Computed values

With r2SCAN, we obtain for a complex of a N vacancy and B on the Si site in beta-trisilicon tetranitride (space group P63/m, no. 176) (on the N site with 3 Si neighbours at a mean 1.73 Å, net spin 1 μB at charge +1 and 0 μB at charge 0) (remark: one charge is never the lowest (negative U); such values missed their lab check) an effective phonon energy (charge +1, along the +1/0 configuration coordinate) of 33 meV, a relaxation energy (charge 0, from the geometry of charge +1) of 1.63 eV, a Huang Rhys factor (charge 0, from the geometry of charge +1) of 33, an effective phonon energy (charge 0, along the +1/0 configuration coordinate) of 46 meV and an emission width at 0 K (electron capture at charge +1) of 0.66 eV.
Calculations on HF attack on a Ge(OH)3-OGe(OH)3 cluster representing GeO2 with Ge–O bond rupture in aqueous medium (1 further explicit water, etchant at 1 mol/L, associative path) with r2SCAN-D4/SMD//B3LYP-D4 (remark: this method missed its lab check; the change with temperature is unreliable) yield a log10 of the Eyring rate per bond in s⁻¹ (80 °C, 1 mol/L of etchant) of 7.7.
Calculations on a Zn atom (bonded to 5 O; to 4 O without the defect; 3.95 Å from the defect) at interstitial H (charge -1; as H on metal; nearest metals Zn at 1.6 Å, Zn at 1.8 Å, Zn at 2.7 Å, Zn at 3.0 Å and Ga at 3.1 Å) in amorphous 1:1:4 indium-gallium-zinc oxide with HSE06 on r2SCAN geometries (remark: such values missed their lab check; a learned potential made the glass; usually not the lowest form at this charge) yield a quadrupole coupling C_Q of ⁶⁷Zn of 16.3 MHz.
With HSE06, we obtain for a complex of an O vacancy and Ag on the Zn site in wurtzite zinc monoxide (space group P63mc, no. 186) (charge 0, spin 1/2, about Cs symmetry, nucleus: O with 4 Zn at 1.95 to 1.99 Å, 3.49 Å from the atom with the most spin, mean of 2 alike) (remark: this charge is never the stable one) a principal ¹⁷O hyperfine value (smallest in size) of -11.2 MHz, a principal ¹⁷O hyperfine value (middle in size) of -11.3 MHz, a principal ¹⁷O hyperfine value (largest in size) of -26.7 MHz and a core-polarization part of the isotropic ¹⁷O hyperfine coupling of 4.07 MHz.
Calculations on Mo on Ge's site in rutile GeO2 (space group P42/mnm) (charge 0, spin 1, about D2h symmetry, nucleus: Ge with 6 O at 1.86 to 1.92 Å, 2.92 Å from the atom with the most spin, mean of 2 alike) with r2SCAN on HSE06 geometries (remark: the isotropic part lacks core polarization) yield an isotropic ⁷³Ge hyperfine coupling a of -24.3 MHz and an axial ⁷³Ge hyperfine coupling b (A∥ = a + 2b) of -0.26 MHz.
Calculations on the reaction Al(CH3)2ClI* → Al(CH3)2I* + Cl* on Al/Cu-terminated θ-CuAl2(101) with harmonic transition-state theory on r2SCAN+rVV10//rev-vdW-DF2 (remark: the same calculation in rev-vdW-DF2 missed its lab check on barriers) yield a log10 of the forward rate constant in s⁻¹ (200 °C) of 10.0, a log10 of the forward rate constant in s⁻¹ (300 °C) of 10.4 and a log10 of the forward rate constant in s⁻¹ (400 °C) of 10.7.
Calculations on the reaction H2Se(g) → SeH* + H* (dissociative adsorption; SeH goes to the Ga atom and H to the Sb atom) at two bonded surface atoms (bare Ga and bare Sb) on clean GaSb (110) (1.58 nm² cell) with HSE06-D3(BJ)//r2SCAN+rVV10 (remark: not checked against measurements) yield an adsorption energy before reaction (negative if bound) of -0.97 eV and a reaction energy (from the separated reactants to the product) of -1.12 eV.
With rev-vdW-DF2 on r2SCAN+rVV10 geometries, we obtain for the reaction Si-CH3 + CH3OH → Si-OCH3 + CH4 of one molecule with one Si-CH3 bond in amorphous organosilicate dielectric (SiCOH) averaging 0.33 methyl groups per silicon atom (simulated as Si30C10O55H30) (at one 1.83 Å bond picked as typical, with the attacked Si bonded to O at 1.61, O at 1.62, O at 1.64 and C at 1.83 Å, and the leaving C to 3 H and 1 Si at angles of 110°, 111° and 112° to the bond) (remark: the same calculation in r2SCAN+rVV10 missed its lab check on reaction energies; the glass is a bond-switching model) a reaction energy (from the free gas and the empty glass, with the by-product removed to the gas, negative if favourable) of -1.16 eV.
With r2SCAN + T-matrix and Boltzmann transport, we obtain for P on the O site in rutile tin(IV) oxide (charge +3, P relaxed off the site, like an interstitial beside a vacancy, no free-carrier scattering, 1e20 defects/cm³, averaged over directions) (remark: this method missed its lab check on dopants that give free carriers; the defect's scattering is probably a little low) a lattice thermal conductivity at 300 K (with only the defect's force-constant change) of 20.7 W/(m K).
Calculations on Si–N bond cleavage in SiF3-NHCH3 (a cluster model of SiCN) by OH⁻ in aqueous solution (3 further explicit waters, etchant at 1 mol/L, associative path) with r2SCAN-D4/SMD//B3LYP-D4 (remark: this method missed its lab check; ωB97M-V's Si-N barriers are far below those from measured etch rates) yield a Gibbs energy barrier at 25 °C (largest rise from the reactants or any minimum reached first) of 33.4 kJ/mol and a log10 of the Eyring rate per bond in s⁻¹ (25 °C, 1 mol/L of etchant) of 6.9.
Calculations on a surface O atom (bonded to Hf, and to O of the adsorbate; 0.1 Å below the adsorbate-free surface's top heavy atom) beside intact adsorbed RuO4 on clean (001) face of HfO2 in the monoclinic phase (coverage 0.95 per nm²) with r2SCAN on r2SCAN+rVV10 geometries (remark: the surface is metastable, as it has a lower form; a bond of the surface opens) yield a Bader charge of O (ground state) of -0.60 e.
With RPBE on rescaled r2SCAN geometries, we obtain for an isolated [100] wire in vacuum, 1.65 nm in diameter, of NbAs (niobium monoarsenide) (space group I41md, no. 109) (42 atoms per repeat, as Nb21As21) (remark: not checked against measurements; partly reconstructed from the ideal cut) an excess energy over the bulk crystal (0 K) of 0.447 eV/atom and an excess energy per nominal surface area (0 K) of 1.64 J/m².
With r2SCAN on HSE06 geometries, we obtain for Ca on Al's site next to Si on Al's site in α-Al2O3 (space group R-3c) (charge +2, spin 1, about C1 symmetry, nucleus: Al with 6 O at 1.80 to 2.15 Å, 5.86 Å from the atom with the most spin) (remark: the isotropic part lacks core polarization) an isotropic ²⁷Al hyperfine coupling a of -9.39 MHz and an axial ²⁷Al hyperfine coupling b (A∥ = a + 2b) of 0.17 MHz.
Calculations on one CH4 molecule in amorphous TiSi2O6 (at one cell's bottleneck, in a ring of 2 Ti, 5 Si and 7 O atoms, centred 1.8 Å from the nearest atom of the undisturbed glass, closest contact H to O 1.99 Å, at the transition state) with r2SCAN+rVV10 (remark: a learned potential made the glass; bonds of the glass change; a lower path may be missing) yield a harmonic wavenumber of the guest with the glass held still (7th highest mode) of 1390 cm-1, a harmonic wavenumber of the guest with the glass held still (8th highest mode) of 1340 cm-1, a harmonic wavenumber of the guest with the glass held still (9th highest mode) of 1250 cm-1, a harmonic wavenumber of the guest with the glass held still (10th highest mode) of 600 cm-1, a harmonic wavenumber of the guest with the glass held still (11th highest mode) of 510 cm-1 and a harmonic wavenumber of the guest with the glass held still (12th highest mode) of 370 cm-1.
Calculations on Na/In co-substituted wurtzite ZnO with cation-site fractions of 25% Na and 25% In (stress-free, one quasi-random Zn24Na12In12O48 cell) with r2SCAN (remark: not checked against measurements) yield a static permittivity perpendicular to c (at fixed strain) of 12.06 and a static permittivity along c (at fixed strain) of 12.84.
Calculations on the F-43m InSb host with silicon incorporated at 6.25% of the antimony lattice positions (9.0×10²⁰ cm⁻³) (periodic array of neutral dopants, at the undoped r2SCAN+rVV10 lattice, no spin-orbit coupling) with LAK on r2SCAN geometries (remark: the same calculation in HSE06 missed its lab check) yield a rise of the absorption edge of 0.594 eV, an optical effective mass of the holes of 0.409 m_e and a unscreened plasma energy of 1.74 eV.